Relaxed structures from a DFT study of these cases:
- dicarbonyl(cyclopentadienyl)cobalt adsorbed on bare Cu(111)
- the reaction CoCp(CO)2 → Co(C5H5)(CO)* + CO* (CoCp(CO)2 = dicarbonyl(cyclopentadienyl)cobalt) on bare Cu(111)
- the reaction CoCp(CO)2 → Co(CO)2* + C5H5* (CoCp(CO)2 = dicarbonyl(cyclopentadienyl)cobalt) on bare Cu(111)
- the reaction CoCp(CO)2 → C7H4CoO2* + H* (by C-H scission; CoCp(CO)2 = dicarbonyl(cyclopentadienyl)cobalt) on bare Cu(111)

They can include metastable forms and reference structures, such as a clean host or a free molecule. Learned potentials proposed many of the starting structures, and made any amorphous part.

A slab (C7CoCu64H5O2), relaxed in r2SCAN+rVV10 with the first 32 atoms held:
79
Lattice="10.07 0 0 -5.035 8.7209 0 0 0 27.5" pbc="T T F"
Cu 0 1.454 6
Cu 2.518 1.454 6
Cu 5.035 1.454 6
Cu 7.552 1.454 6
Cu -1.259 3.634 6
Cu 1.259 3.634 6
Cu 3.776 3.634 6
Cu 6.294 3.634 6
Cu -2.518 5.814 6
Cu 0 5.814 6
Cu 2.518 5.814 6
Cu 5.035 5.814 6
Cu -3.776 7.994 6
Cu -1.259 7.994 6
Cu 1.259 7.994 6
Cu 3.776 7.994 6
Cu 1.259 0.727 8.056
Cu 3.776 0.727 8.056
Cu 6.294 0.727 8.056
Cu 8.811 0.727 8.056
Cu 0 2.907 8.056
Cu 2.518 2.907 8.056
Cu 5.035 2.907 8.056
Cu 7.552 2.907 8.056
Cu -1.259 5.087 8.056
Cu 1.259 5.087 8.056
Cu 3.776 5.087 8.056
Cu 6.294 5.087 8.056
Cu -2.518 7.267 8.056
Cu 0 7.267 8.056
Cu 2.518 7.267 8.056
Cu 5.035 7.267 8.056
Cu 2.511 0.005 10.088
Cu 5.031 0.005 10.091
Cu 1.253 2.177 10.084
Cu 3.771 2.188 10.091
Cu 6.28 2.181 10.085
Cu 8.801 2.182 10.093
Cu -0.008 4.364 10.084
Cu 2.515 4.381 10.106
Cu 5.023 4.384 10.12
Cu 7.541 4.363 10.093
Cu 1.268 6.542 10.106
Cu 6.267 6.536 10.118
Cu -1.273 6.55 10.085
Cu 2.525 8.711 10.121
Cu 5.01 8.713 10.118
Cu 3.777 6.549 10.153
Cu -0.006 1.474 12.117
Cu 2.514 1.461 12.129
Cu 5.021 1.457 12.137
Cu 7.525 1.475 12.115
Cu -1.265 3.641 12.12
Cu 1.24 3.624 12.092
Cu 3.762 3.619 12.124
Cu 6.29 3.615 12.116
Cu -2.512 5.815 12.119
Cu -0.028 5.819 12.091
Cu -3.759 8.015 12.102
Cu -1.264 8.004 12.129
Cu 1.228 8.006 12.124
Cu 2.499 5.816 12.187
Cu 5.045 5.793 12.275
Cu 3.752 8.027 12.275
C 5.538 6.031 14.218
C 4.199 8.321 14.23
H 1.183 5.107 14.278
Co 3.805 6.559 14.424
O 9.5 0.579 14.813
O 6.517 5.786 14.812
C 1.956 5.52 14.912
H 3.363 3.807 15.157
H 1.263 7.613 15.244
C 3.083 4.818 15.416
C 1.973 6.828 15.462
C 3.778 5.685 16.313
C 3.095 6.923 16.343
H 4.687 5.449 16.844
H 3.389 7.798 16.901

A slab (C7CoCu64H5O2), relaxed in r2SCAN+rVV10 with the first 32 atoms held:
79
Lattice="10.07 0 0 -5.035 8.7209 0 0 0 27.5" pbc="T T F"
Cu 0 1.454 6
Cu 2.518 1.454 6
Cu 5.035 1.454 6
Cu 7.552 1.454 6
Cu -1.259 3.634 6
Cu 1.259 3.634 6
Cu 3.776 3.634 6
Cu 6.294 3.634 6
Cu -2.518 5.814 6
Cu 0 5.814 6
Cu 2.518 5.814 6
Cu 5.035 5.814 6
Cu -3.776 7.994 6
Cu -1.259 7.994 6
Cu 1.259 7.994 6
Cu 3.776 7.994 6
Cu 1.259 0.727 8.056
Cu 3.776 0.727 8.056
Cu 6.294 0.727 8.056
Cu 8.811 0.727 8.056
Cu 0 2.907 8.056
Cu 2.518 2.907 8.056
Cu 5.035 2.907 8.056
Cu 7.552 2.907 8.056
Cu -1.259 5.087 8.056
Cu 1.259 5.087 8.056
Cu 3.776 5.087 8.056
Cu 6.294 5.087 8.056
Cu -2.518 7.267 8.056
Cu 0 7.267 8.056
Cu 2.518 7.267 8.056
Cu 5.035 7.267 8.056
Cu -0.006 0.009 10.09
Cu 2.508 0.025 10.099
Cu 5.027 0.009 10.088
Cu 7.546 0.006 10.094
Cu 1.259 2.198 10.128
Cu 3.762 2.195 10.126
Cu 6.285 2.185 10.094
Cu 8.806 2.186 10.096
Cu 2.511 4.348 10.136
Cu 0.012 4.354 10.126
Cu 5.006 4.352 10.127
Cu 7.543 4.367 10.088
Cu -1.266 6.54 10.081
Cu 1.25 6.543 10.092
Cu 3.77 6.543 10.09
Cu 6.285 6.54 10.083
Cu -0.024 1.449 12.122
Cu 5.046 1.444 12.122
Cu 7.545 1.456 12.142
Cu -1.295 3.632 12.12
Cu 6.305 3.631 12.12
Cu -2.529 5.824 12.116
Cu -0.023 5.838 12.119
Cu 5.031 5.834 12.119
Cu 2.512 5.858 12.101
Cu -3.794 7.989 12.097
Cu -1.261 7.991 12.09
Cu 1.251 8.011 12.129
Cu 3.767 8.009 12.13
Cu 2.51 1.455 12.178
Cu 1.212 3.65 12.273
Cu 3.798 3.637 12.28
C 3.866 4.083 14.242
C 1.231 4.265 14.194
Co 2.459 2.937 14.408
H -1.973 8.718 14.394
H 0.515 0.764 14.798
O 0.61 5.066 14.781
O 4.608 4.736 14.867
C 2.737 0.846 14.979
C 1.394 1.232 15.219
C 3.581 1.728 15.707
H 4.661 1.708 15.705
C 1.409 2.338 16.118
C 2.757 2.646 16.428
H 0.541 2.87 16.475
H 3.102 3.443 17.067

A slab (C7CoCu64H5O2), relaxed in r2SCAN+rVV10 with the first 32 atoms held:
79
Lattice="10.07 0 0 -5.035 8.7209 0 0 0 27.5" pbc="T T F"
Cu 0 1.454 6
Cu 2.518 1.454 6
Cu 5.035 1.454 6
Cu 7.552 1.454 6
Cu -1.259 3.634 6
Cu 1.259 3.634 6
Cu 3.776 3.634 6
Cu 6.294 3.634 6
Cu -2.518 5.814 6
Cu 0 5.814 6
Cu 2.518 5.814 6
Cu 5.035 5.814 6
Cu -3.776 7.994 6
Cu -1.259 7.994 6
Cu 1.259 7.994 6
Cu 3.776 7.994 6
Cu 1.259 0.727 8.056
Cu 3.776 0.727 8.056
Cu 6.294 0.727 8.056
Cu 8.811 0.727 8.056
Cu 0 2.907 8.056
Cu 2.518 2.907 8.056
Cu 5.035 2.907 8.056
Cu 7.552 2.907 8.056
Cu -1.259 5.087 8.056
Cu 1.259 5.087 8.056
Cu 3.776 5.087 8.056
Cu 6.294 5.087 8.056
Cu -2.518 7.267 8.056
Cu 0 7.267 8.056
Cu 2.518 7.267 8.056
Cu 5.035 7.267 8.056
Cu 5.03 0.002 10.093
Cu 7.55 0.002 10.084
Cu 10.059 0.008 10.091
Cu -1.262 2.206 10.12
Cu 1.245 2.201 10.105
Cu 3.769 2.185 10.084
Cu 6.29 2.184 10.093
Cu -2.506 4.356 10.119
Cu 2.493 4.362 10.107
Cu 5.033 4.37 10.084
Cu -1.251 6.534 10.119
Cu 1.235 6.532 10.12
Cu 3.764 6.545 10.092
Cu 6.284 6.546 10.089
Cu -2.527 8.718 10.085
Cu -0.015 4.37 10.153
Cu -0.005 1.439 12.124
Cu 2.516 1.445 12.091
Cu 7.537 1.438 12.116
Cu 5.022 1.463 12.12
Cu 3.785 3.639 12.094
Cu 6.269 3.637 12.118
Cu -2.557 5.834 12.102
Cu 2.526 5.825 12.124
Cu 5.02 5.824 12.129
Cu -3.794 8.002 12.127
Cu -1.275 8.018 12.118
Cu 1.266 8.018 12.116
Cu 3.77 7.998 12.136
Cu 1.257 3.635 12.188
Cu -1.284 3.614 12.278
Cu 0.002 5.852 12.272
C -1.735 3.812 14.237
C -0.491 6.152 14.212
H 2.492 2.778 14.29
Co -0.026 4.409 14.422
O 7.376 3.518 14.841
O -0.813 7.12 14.788
C 1.779 3.296 14.917
H 2.638 5.35 15.054
H 0.263 1.721 15.354
C 1.882 4.641 15.36
C 0.628 2.724 15.521
C 0.81 4.888 16.271
C 0.038 3.708 16.374
H 0.605 5.825 16.765
H -0.859 3.582 16.96

A slab (C7CoCu64H5O2), relaxed in r2SCAN+rVV10 with the first 32 atoms held:
79
Lattice="10.07 0 0 -5.035 8.7209 0 0 0 27.5" pbc="T T F"
Cu 0 1.454 6
Cu 2.518 1.454 6
Cu 5.035 1.454 6
Cu 7.552 1.454 6
Cu -1.259 3.634 6
Cu 1.259 3.634 6
Cu 3.776 3.634 6
Cu 6.294 3.634 6
Cu -2.518 5.814 6
Cu 0 5.814 6
Cu 2.518 5.814 6
Cu 5.035 5.814 6
Cu -3.776 7.994 6
Cu -1.259 7.994 6
Cu 1.259 7.994 6
Cu 3.776 7.994 6
Cu 1.259 0.727 8.056
Cu 3.776 0.727 8.056
Cu 6.294 0.727 8.056
Cu 8.811 0.727 8.056
Cu 0 2.907 8.056
Cu 2.518 2.907 8.056
Cu 5.035 2.907 8.056
Cu 7.552 2.907 8.056
Cu -1.259 5.087 8.056
Cu 1.259 5.087 8.056
Cu 3.776 5.087 8.056
Cu 6.294 5.087 8.056
Cu -2.518 7.267 8.056
Cu 0 7.267 8.056
Cu 2.518 7.267 8.056
Cu 5.035 7.267 8.056
Cu 7.543 0 10.09
Cu 10.065 0.001 10.092
Cu 1.244 2.187 10.085
Cu 3.768 2.185 10.084
Cu 6.293 2.186 10.085
Cu 8.804 2.183 10.088
Cu -2.523 4.385 10.118
Cu -0.009 4.386 10.118
Cu 2.509 4.369 10.093
Cu 5.028 4.369 10.093
Cu -3.764 6.539 10.121
Cu 1.232 6.539 10.12
Cu 3.768 6.552 10.085
Cu -2.514 8.712 10.107
Cu -0.019 8.712 10.105
Cu -1.266 6.536 10.153
Cu -0.01 1.454 12.129
Cu 2.499 1.475 12.093
Cu 5.033 1.473 12.091
Cu 7.545 1.452 12.127
Cu -1.266 3.607 12.102
Cu 1.259 3.629 12.119
Cu 3.766 3.635 12.12
Cu 6.271 3.626 12.116
Cu 2.53 5.826 12.117
Cu 5.001 5.826 12.115
Cu -3.801 8.014 12.125
Cu 1.265 8.014 12.124
Cu 3.767 8.004 12.137
Cu -1.269 8.008 12.188
Cu -2.559 5.815 12.273
Cu 0.023 5.818 12.276
C -2.563 5.239 14.219
C 0.087 5.316 14.226
H 3.87 0.784 14.286
Co -1.282 6.506 14.422
O 6.823 4.478 14.789
O 0.816 4.629 14.832
C -1.234 8.628 14.915
H -3.435 8.313 15.093
H 0.904 8.132 15.31
C -2.433 8.027 15.381
C -0.141 7.932 15.498
C -2.079 6.981 16.287
C -0.669 6.922 16.361
H -2.769 6.326 16.796
H -0.09 6.216 16.936

A slab (C7CoCu64H5O2), relaxed in r2SCAN+rVV10 with the first 32 atoms held:
79
Lattice="10.07 0 0 -5.035 8.7209 0 0 0 27.5" pbc="T T F"
Cu 0 1.454 6
Cu 2.518 1.454 6
Cu 5.035 1.454 6
Cu 7.552 1.454 6
Cu -1.259 3.634 6
Cu 1.259 3.634 6
Cu 3.776 3.634 6
Cu 6.294 3.634 6
Cu -2.518 5.814 6
Cu 0 5.814 6
Cu 2.518 5.814 6
Cu 5.035 5.814 6
Cu -3.776 7.994 6
Cu -1.259 7.994 6
Cu 1.259 7.994 6
Cu 3.776 7.994 6
Cu 1.259 0.727 8.056
Cu 3.776 0.727 8.056
Cu 6.294 0.727 8.056
Cu 8.811 0.727 8.056
Cu 0 2.907 8.056
Cu 2.518 2.907 8.056
Cu 5.035 2.907 8.056
Cu 7.552 2.907 8.056
Cu -1.259 5.087 8.056
Cu 1.259 5.087 8.056
Cu 3.776 5.087 8.056
Cu 6.294 5.087 8.056
Cu -2.518 7.267 8.056
Cu 0 7.267 8.056
Cu 2.518 7.267 8.056
Cu 5.035 7.267 8.056
Cu 5.028 0.005 10.087
Cu 7.549 0.004 10.093
Cu 1.248 2.182 10.094
Cu 3.77 2.178 10.086
Cu 6.288 2.188 10.092
Cu 8.798 2.182 10.085
Cu -2.53 4.384 10.12
Cu -0.011 4.363 10.095
Cu 2.508 4.364 10.085
Cu 5.033 4.38 10.103
Cu -1.285 6.536 10.119
Cu 1.246 6.549 10.087
Cu 3.784 6.542 10.103
Cu -5.028 8.711 10.12
Cu -2.542 8.714 10.119
Cu -3.774 6.55 10.151
Cu -0.027 1.476 12.117
Cu 2.512 1.475 12.119
Cu 5.03 1.461 12.126
Cu 7.538 1.457 12.137
Cu -1.262 3.617 12.119
Cu 1.253 3.641 12.124
Cu 3.755 3.63 12.095
Cu 6.279 3.62 12.123
Cu 0.005 5.815 12.121
Cu 2.493 5.814 12.096
Cu -1.241 8.015 12.102
Cu 1.253 8.003 12.127
Cu 3.747 8.004 12.125
Cu 5.018 5.816 12.173
Cu -2.508 5.79 12.277
Cu -3.803 8.031 12.275
C -2.046 6.026 14.218
C -3.35 8.306 14.222
Co -3.782 6.552 14.405
H 4.628 4.08 14.555
H 3.318 6.438 14.587
O 1.997 0.539 14.824
O -1.077 5.808 14.84
C 4.933 4.974 15.079
C 4.244 6.213 15.098
C 6.085 5.102 15.905
C 4.97 7.104 15.937
H 6.824 4.334 16.074
H 4.71 8.133 16.133
C 6.107 6.417 16.45
H -3.213 6.823 17.11

A slab (C7CoCu64H5O2), relaxed in r2SCAN+rVV10 with the first 32 atoms held:
79
Lattice="10.07 0 0 -5.035 8.7209 0 0 0 27.5" pbc="T T F"
Cu 0 1.454 6
Cu 2.518 1.454 6
Cu 5.035 1.454 6
Cu 7.552 1.454 6
Cu -1.259 3.634 6
Cu 1.259 3.634 6
Cu 3.776 3.634 6
Cu 6.294 3.634 6
Cu -2.518 5.814 6
Cu 0 5.814 6
Cu 2.518 5.814 6
Cu 5.035 5.814 6
Cu -3.776 7.994 6
Cu -1.259 7.994 6
Cu 1.259 7.994 6
Cu 3.776 7.994 6
Cu 1.259 0.727 8.056
Cu 3.776 0.727 8.056
Cu 6.294 0.727 8.056
Cu 8.811 0.727 8.056
Cu 0 2.907 8.056
Cu 2.518 2.907 8.056
Cu 5.035 2.907 8.056
Cu 7.552 2.907 8.056
Cu -1.259 5.087 8.056
Cu 1.259 5.087 8.056
Cu 3.776 5.087 8.056
Cu 6.294 5.087 8.056
Cu -2.518 7.267 8.056
Cu 0 7.267 8.056
Cu 2.518 7.267 8.056
Cu 5.035 7.267 8.056
Cu 2.511 0.005 10.096
Cu 5.027 0.027 10.126
Cu 7.542 0.005 10.09
Cu 10.063 0.003 10.093
Cu 1.256 2.184 10.089
Cu 3.783 2.183 10.125
Cu 6.271 2.193 10.136
Cu 8.802 2.187 10.09
Cu -0.012 4.367 10.082
Cu 2.527 4.355 10.099
Cu 5.036 4.353 10.125
Cu 7.525 4.354 10.126
Cu -1.264 6.544 10.089
Cu 1.247 6.548 10.083
Cu 3.771 6.541 10.09
Cu 6.285 6.543 10.096
Cu 2.487 1.45 12.121
Cu 7.576 1.44 12.1
Cu -0.001 1.454 12.128
Cu -1.247 3.64 12.117
Cu 1.24 3.64 12.096
Cu -2.522 5.844 12.121
Cu -0.005 5.817 12.119
Cu 2.502 5.828 12.098
Cu 5.023 5.84 12.121
Cu -3.79 8.001 12.142
Cu -1.287 7.984 12.122
Cu 1.259 7.984 12.119
Cu 3.775 7.996 12.128
Cu 3.763 3.641 12.17
Cu 5.008 1.427 12.279
Cu 6.305 3.668 12.275
C 5.439 1.144 14.223
C 6.791 3.395 14.209
Co 5.045 2.916 14.401
H 2.083 3.218 14.544
H 3.552 5.479 14.598
O 5.725 0.196 14.848
O 7.775 3.58 14.817
C 3.015 3.362 15.071
C 3.786 4.553 15.105
C 3.667 2.398 15.89
C 4.908 4.324 15.95
H 3.336 1.383 16.048
H 5.692 5.035 16.157
C 4.835 2.993 16.448
H 5.545 2.516 17.105

A slab (C7CoCu64H5O2, net moment 0.9 μB), relaxed in r2SCAN+rVV10 with the first 32 atoms held:
79
Lattice="10.07 0 0 -5.035 8.7209 0 0 0 27.5" pbc="T T F"
Cu 0 1.454 6
Cu 2.518 1.454 6
Cu 5.035 1.454 6
Cu 7.552 1.454 6
Cu -1.259 3.634 6
Cu 1.259 3.634 6
Cu 3.776 3.634 6
Cu 6.294 3.634 6
Cu -2.518 5.814 6
Cu 0 5.814 6
Cu 2.518 5.814 6
Cu 5.035 5.814 6
Cu -3.776 7.994 6
Cu -1.259 7.994 6
Cu 1.259 7.994 6
Cu 3.776 7.994 6
Cu 1.259 0.727 8.056
Cu 3.776 0.727 8.056
Cu 6.294 0.727 8.056
Cu 8.811 0.727 8.056
Cu 0 2.907 8.056
Cu 2.518 2.907 8.056
Cu 5.035 2.907 8.056
Cu 7.552 2.907 8.056
Cu -1.259 5.087 8.056
Cu 1.259 5.087 8.056
Cu 3.776 5.087 8.056
Cu 6.294 5.087 8.056
Cu -2.518 7.267 8.056
Cu 0 7.267 8.056
Cu 2.518 7.267 8.056
Cu 5.035 7.267 8.056
Cu 2.5 0.012 10.112
Cu 5.008 0.019 10.052
Cu 7.56 0.007 10.087
Cu 10.044 0.004 10.148
Cu -1.253 2.181 10.115
Cu 3.747 2.17 10.104
Cu 6.291 2.192 10.086
Cu 2.497 4.326 10.08
Cu -2.507 4.365 10.095
Cu 5.026 4.364 10.091
Cu -1.246 6.534 10.111
Cu 1.255 6.546 10.076
Cu -3.777 6.555 10.107
Cu 3.787 6.552 10.074
Cu 1.238 2.174 10.18
Cu 0.02 4.375 10.156
Cu 2.561 5.743 12.018
Cu 1.192 8.088 12.031
Cu 5.041 1.482 12.107
Cu 7.506 1.469 12.127
Cu 3.804 3.632 12.102
Cu -1.273 3.668 12.128
Cu 6.3 3.652 12.133
Cu -2.504 5.823 12.135
Cu 5.045 5.811 12.134
Cu -1.256 7.991 12.109
Cu -0.098 1.406 12.212
Cu 2.559 1.429 12.213
Cu 3.668 7.925 12.238
Cu -3.793 7.98 12.151
Cu 1.258 3.644 12.272
Cu 0.061 5.888 12.26
Co 1.877 6.915 13.92
C 1.243 0.772 14.328
C 0.055 1.562 14.336
C 2.367 1.648 14.349
C 0.451 2.941 14.375
C 1.868 2.995 14.386
H -3.755 8.424 14.51
H 9.143 1.199 14.608
H 3.373 1.355 14.618
H -0.214 3.763 14.604
H 2.461 3.868 14.624
C 0.46 6.476 14.862
C 3.283 7.197 14.931
O -0.409 6.202 15.569
O 4.162 7.354 15.66

A slab (C7CoCu64H5O2, net moment 0.9 μB), relaxed in r2SCAN+rVV10 with the first 32 atoms held:
79
Lattice="10.07 0 0 -5.035 8.7209 0 0 0 27.5" pbc="T T F"
Cu 0 1.454 6
Cu 2.518 1.454 6
Cu 5.035 1.454 6
Cu 7.552 1.454 6
Cu -1.259 3.634 6
Cu 1.259 3.634 6
Cu 3.776 3.634 6
Cu 6.294 3.634 6
Cu -2.518 5.814 6
Cu 0 5.814 6
Cu 2.518 5.814 6
Cu 5.035 5.814 6
Cu -3.776 7.994 6
Cu -1.259 7.994 6
Cu 1.259 7.994 6
Cu 3.776 7.994 6
Cu 1.259 0.727 8.056
Cu 3.776 0.727 8.056
Cu 6.294 0.727 8.056
Cu 8.811 0.727 8.056
Cu 0 2.907 8.056
Cu 2.518 2.907 8.056
Cu 5.035 2.907 8.056
Cu 7.552 2.907 8.056
Cu -1.259 5.087 8.056
Cu 1.259 5.087 8.056
Cu 3.776 5.087 8.056
Cu 6.294 5.087 8.056
Cu -2.518 7.267 8.056
Cu 0 7.267 8.056
Cu 2.518 7.267 8.056
Cu 5.035 7.267 8.056
Cu 5.028 0 10.104
Cu 7.551 0.002 10.1
Cu -1.246 2.173 10.107
Cu 3.75 2.175 10.116
Cu 6.287 2.183 10.08
Cu -0.004 4.35 10.081
Cu 2.507 4.358 10.087
Cu 5.03 4.361 10.079
Cu 7.544 4.364 10.082
Cu 1.25 6.547 10.087
Cu -3.785 6.566 10.112
Cu -1.276 6.553 10.085
Cu 3.777 6.552 10.084
Cu 0.009 0.011 10.152
Cu 2.498 0.015 10.16
Cu 1.258 2.176 10.164
Cu 5.052 1.474 12.102
Cu 7.524 1.477 12.105
Cu -1.297 3.645 12.109
Cu 6.283 3.638 12.132
Cu 3.791 3.66 12.11
Cu -2.53 5.789 12.108
Cu -0.06 5.788 12.093
Cu 2.542 5.811 12.11
Cu 5.021 5.787 12.106
Cu 3.745 7.978 12.143
Cu -0.054 1.495 12.218
Cu 2.559 1.496 12.248
Cu 1.253 3.704 12.165
Cu -3.787 7.935 12.228
Cu -1.233 7.977 12.153
Cu 1.262 8.021 12.175
Co 1.161 6.447 14.001
C 0.346 1.388 14.335
C -3.337 8.228 14.347
C -4.685 8.68 14.341
C 2.547 0.669 14.36
C 1.716 1.818 14.359
H 4.517 8.058 14.529
H 3.603 0.659 14.598
H -0.493 2.002 14.637
H 2.043 2.826 14.581
H -3.014 7.229 14.607
C 1.506 7.956 14.844
C 0.378 5.25 15.033
O 6.716 0.192 15.464
O -0.164 4.518 15.737

A slab (C7CoCu64H5O2, net moment 0.6 μB), relaxed in r2SCAN+rVV10 with the first 32 atoms held:
79
Lattice="10.07 0 0 -5.035 8.7209 0 0 0 27.5" pbc="T T F"
Cu 0 1.454 6
Cu 2.518 1.454 6
Cu 5.035 1.454 6
Cu 7.552 1.454 6
Cu -1.259 3.634 6
Cu 1.259 3.634 6
Cu 3.776 3.634 6
Cu 6.294 3.634 6
Cu -2.518 5.814 6
Cu 0 5.814 6
Cu 2.518 5.814 6
Cu 5.035 5.814 6
Cu -3.776 7.994 6
Cu -1.259 7.994 6
Cu 1.259 7.994 6
Cu 3.776 7.994 6
Cu 1.259 0.727 8.056
Cu 3.776 0.727 8.056
Cu 6.294 0.727 8.056
Cu 8.811 0.727 8.056
Cu 0 2.907 8.056
Cu 2.518 2.907 8.056
Cu 5.035 2.907 8.056
Cu 7.552 2.907 8.056
Cu -1.259 5.087 8.056
Cu 1.259 5.087 8.056
Cu 3.776 5.087 8.056
Cu 6.294 5.087 8.056
Cu -2.518 7.267 8.056
Cu 0 7.267 8.056
Cu 2.518 7.267 8.056
Cu 5.035 7.267 8.056
Cu -0.006 0.015 10.101
Cu 2.511 0.008 10.095
Cu 5.028 0.007 10.085
Cu 7.545 0.01 10.094
Cu 1.245 2.179 10.106
Cu 3.772 2.201 10.113
Cu 6.287 2.193 10.113
Cu 8.806 2.183 10.104
Cu -0.018 4.356 10.116
Cu 2.52 4.356 10.12
Cu 5.037 4.359 10.075
Cu 7.545 4.353 10.132
Cu -1.265 6.545 10.088
Cu 1.257 6.54 10.079
Cu 3.781 6.539 10.117
Cu 6.274 6.534 10.102
Cu 5.017 1.434 12.122
Cu 2.509 1.457 12.136
Cu 0.001 5.844 12.105
Cu 2.49 5.834 12.126
Cu -2.516 5.857 12.103
Cu -3.778 8.005 12.119
Cu -1.268 8.011 12.13
Cu 1.236 7.995 12.104
Cu 3.767 8.005 12.127
Cu 7.53 1.449 12.154
Cu 0 1.461 12.184
Cu -1.259 3.645 12.21
Cu 1.261 3.637 12.151
Cu 3.762 3.634 12.215
Cu 6.293 3.62 12.217
Cu 5.031 5.83 12.201
C 5.016 4.392 13.607
Co 8.725 2.179 14.197
C -1.26 3.92 14.277
H 3.6 7.956 14.419
O 5.066 4.376 14.775
O -1.221 4.956 14.816
C 8.645 0.186 14.939
H 6.467 0.66 15.142
H 0.759 0.539 15.277
C -0.263 0.849 15.435
C 7.492 0.914 15.364
C 7.939 2.025 16.114
C -0.695 1.984 16.158
H -0.06 2.709 16.643
H 7.314 2.786 16.555

A slab (C7CoCu64H5O2), relaxed in r2SCAN+rVV10 with the first 32 atoms held:
79
Lattice="10.07 0 0 -5.035 8.7209 0 0 0 27.5" pbc="T T F"
Cu 0 1.454 6
Cu 2.518 1.454 6
Cu 5.035 1.454 6
Cu 7.552 1.454 6
Cu -1.259 3.634 6
Cu 1.259 3.634 6
Cu 3.776 3.634 6
Cu 6.294 3.634 6
Cu -2.518 5.814 6
Cu 0 5.814 6
Cu 2.518 5.814 6
Cu 5.035 5.814 6
Cu -3.776 7.994 6
Cu -1.259 7.994 6
Cu 1.259 7.994 6
Cu 3.776 7.994 6
Cu 1.259 0.727 8.056
Cu 3.776 0.727 8.056
Cu 6.294 0.727 8.056
Cu 8.811 0.727 8.056
Cu 0 2.907 8.056
Cu 2.518 2.907 8.056
Cu 5.035 2.907 8.056
Cu 7.552 2.907 8.056
Cu -1.259 5.087 8.056
Cu 1.259 5.087 8.056
Cu 3.776 5.087 8.056
Cu 6.294 5.087 8.056
Cu -2.518 7.267 8.056
Cu 0 7.267 8.056
Cu 2.518 7.267 8.056
Cu 5.035 7.267 8.056
Cu 5.037 0.03 10.106
Cu 7.55 0.003 10.084
Cu 1.263 2.178 10.087
Cu 3.773 2.173 10.149
Cu 6.268 2.202 10.139
Cu 8.795 2.186 10.075
Cu -0.007 4.366 10.079
Cu 2.529 4.354 10.118
Cu 5.008 4.352 10.12
Cu 7.536 4.367 10.073
Cu -1.283 6.529 10.1
Cu 1.256 6.544 10.082
Cu 3.789 6.536 10.115
Cu -3.782 6.576 10.133
Cu -5.025 8.712 10.113
Cu -2.523 8.719 10.093
Cu 2.479 1.427 12.125
Cu -0.073 1.475 12.071
Cu 7.55 1.456 12.113
Cu -1.258 3.641 12.103
Cu 1.226 3.653 12.098
Cu 0.002 5.809 12.12
Cu 2.511 5.819 12.123
Cu -1.219 7.962 12.061
Cu 1.276 7.978 12.114
Cu 3.766 7.99 12.123
Cu 6.3 3.667 12.167
Cu -2.515 5.813 12.171
Cu 5.03 5.834 12.181
Cu 5.073 1.456 12.286
Cu 3.721 3.61 12.258
Cu -3.781 8.054 12.329
H 6.301 5.115 13.117
C 2.014 0.383 13.916
C 5.394 1.598 14.297
Co 3.588 1.862 14.359
H 0.691 2.124 14.444
H -1.29 7.749 14.438
C 3.745 3.592 14.623
C 1.509 1.469 14.72
C -1.927 8.581 14.721
O 6.351 1.458 14.948
O 3.826 4.622 15.135
C 3.232 0.573 15.949
C 2.249 1.587 15.937
H 3.957 0.385 16.726
H 2.082 2.325 16.707

A slab (C7CoCu64H5O2), relaxed in r2SCAN+rVV10 with the first 32 atoms held:
79
Lattice="10.07 0 0 -5.035 8.7209 0 0 0 27.5" pbc="T T F"
Cu 0 1.454 6
Cu 2.518 1.454 6
Cu 5.035 1.454 6
Cu 7.552 1.454 6
Cu -1.259 3.634 6
Cu 1.259 3.634 6
Cu 3.776 3.634 6
Cu 6.294 3.634 6
Cu -2.518 5.814 6
Cu 0 5.814 6
Cu 2.518 5.814 6
Cu 5.035 5.814 6
Cu -3.776 7.994 6
Cu -1.259 7.994 6
Cu 1.259 7.994 6
Cu 3.776 7.994 6
Cu 1.259 0.727 8.056
Cu 3.776 0.727 8.056
Cu 6.294 0.727 8.056
Cu 8.811 0.727 8.056
Cu 0 2.907 8.056
Cu 2.518 2.907 8.056
Cu 5.035 2.907 8.056
Cu 7.552 2.907 8.056
Cu -1.259 5.087 8.056
Cu 1.259 5.087 8.056
Cu 3.776 5.087 8.056
Cu 6.294 5.087 8.056
Cu -2.518 7.267 8.056
Cu 0 7.267 8.056
Cu 2.518 7.267 8.056
Cu 5.035 7.267 8.056
Cu 2.513 0.003 10.085
Cu 10.056 0.004 10.079
Cu 1.256 2.186 10.091
Cu 3.772 2.207 10.113
Cu 6.277 2.186 10.091
Cu 8.794 2.177 10.08
Cu -0.002 4.365 10.091
Cu 5.017 4.38 10.147
Cu 7.544 4.356 10.079
Cu -3.776 6.546 10.121
Cu -1.263 6.545 10.085
Cu 1.275 6.534 10.114
Cu 3.779 6.525 10.147
Cu -0.033 8.708 10.103
Cu 2.509 8.714 10.091
Cu 2.539 4.379 10.151
Cu 5.024 1.416 12.113
Cu -0.032 1.489 12.115
Cu 2.51 1.472 12.097
Cu 7.533 1.451 12.132
Cu -1.25 3.601 12.115
Cu 1.242 3.633 12.116
Cu 6.313 3.598 12.124
Cu -2.444 5.725 12.106
Cu 0.006 5.811 12.097
Cu 1.214 8.015 12.113
Cu 3.747 8.041 12.124
Cu -3.824 8.114 12.105
Cu 5.129 5.877 12.213
Cu -1.319 7.967 12.208
Cu 3.793 3.597 12.254
Cu 2.488 5.86 12.253
Co -3.375 6.779 13.999
C 4.629 4.248 14.309
C 4.823 5.696 14.251
C 3.473 6.255 14.307
C 3.25 3.959 14.389
C 2.53 5.208 14.387
H 5.427 3.547 14.525
H 3.268 7.298 14.522
C -1.97 5.975 14.621
C -3.368 8.394 14.631
H 2.819 3.003 14.658
H 1.487 5.316 14.656
H 5.558 6.121 15.044
O -1.026 5.556 15.15
O 1.773 0.697 15.164
